Computed values

formula  space group  system  theory  remark  result  experiment
PdCo2Si6  P-3m1  (10-10) surface, 9.8 Å film  DFT-PBEsol  -  calculated bandgap energy 0.0 eV  -
Cd2SeTe  P3m1  (11-20) surface, 8.9 Å film  HSE06@PBE  -  IP 6.0 eV  -
tetragonal SnP(110) slab  -  13.5 Å film  DFT-PBEsol  doubtful  N(E) within ~0.2 eV of EF 0.419 states/eV per atom  -
GeSiO4  C2221  -  DFT-r2SCAN  -  calculated bandgap energy 5.2 eV  -
GeTe  Cm  under -1.6% of biaxial strain in the (10-10) plane  DFT (LDA)  -  calculated maximum bandgap in the neighbourhood of the Fermi energy 0.315 eV; calculated ε(lowest unoccupied) − ε(highest occupied) 0.315 eV  unstrained GeTe (R3m): optical gap 0.8 eV (crystalline, approximate absorption edge, probably Burstein-shifted above the true gap)
rhombohedral Sc₂O₃(0001) slab  R-3c, no. 167  4.7 Å film  vdW-DF2  doubtful: it includes the strain energy of another functional's geometry  surface formation energy 1.6 J/m²  -
monoclinic CaBAs  C2/m, no. 12  -  DFT-r2SCAN  -  minimum atomic pair distance r_min 1.556 Å  -
beta-Zr₂N₂S  -  As replacing S, 1 in 6  DFT-PBEsol  -  substitution energy E_sub 2.8 eV  -
orthorhombic Sr₄Au₄AsPBi₂  Imm2, no. 44  neutral Bi vacancy defect, 24-atom cell, from the pure elements  DFT-r2SCAN  doubtful: it includes the strain energy of another functional's geometry  E_form 0.9 eV  -
scheelite-type ZrGeO₄(001) slab  -  5.3 Å film  DFT-PBEsol  -  mean nearest-neighbour (NN) spacing 1.834 Å; slab thickness between the outermost nuclei 4.369 Å; minimum atomic pair distance r_min 1.785 Å  -
Sn2S2SeTe  P3m1  -  PW91  -  N(E) within ~0.4 eV of EF 0.263 states/eV per atom  -
L12 PdCu₃(111) slab  -  10.6 Å film  MEAM (force field)  -  surface formation energy 1.3 J/m²  -
W3Mo2  C2/m  (100) surface, 12.8 Å film  DFT (LDA)  -  mean nearest-neighbour (NN) spacing 2.614 Å; slab thickness between the outermost nuclei 11.16 Å; minimum atomic pair distance r_min 2.530 Å  -
tetragonal CaCoNiAs₂  I-4m2, no. 119  -  PET-OMat-S (machine-learned potential)  -  cell volume per atom 17 Å³ per atom  -
orthorhombic CaGa  Cmcm, no. 63  -  DFT-PBE  -  N(E) within ~0.2 eV of EF 0.464 states/eV per atom  -
orthorhombic TiSi  Cmmm, no. 65  -  DFT-PBEsol  -  cell volume per atom 14 Å³ per atom  -